We ran r2SCAN+rVV10 on Al substituting for Cd (next to 4 S) in Pb3Cd3S4Se2 (space group Cm) (1 in 9) and found that its energy of substitution is -0.61 eV.